Calculated properties

KHgS [C2/m], (001) slab, slab thickness = 21.3 Å; optB88-vdW (remark: doubtful: it includes the strain energy of another functional's geometry); surface energy 0.3 J/m^2
MoMnAs [F$\bar{4}$3m], (110) slab, slab thickness = 9.9 Å; PET-OMat-S (machine-learned potential); surface energy 1.8 J/m^2